Calculated properties

* CdHgSSe (space group R3m), at 1 GPa: Stillinger-Weber (force field) lowest optical phonon at the zone centre (negative if imaginary) 68.17 cm⁻¹
* ZnHgSeTe (space group R3m, no. 160): PBE (remark: without LO-TO splitting) highest zone-center phonon frequency 163 cm⁻¹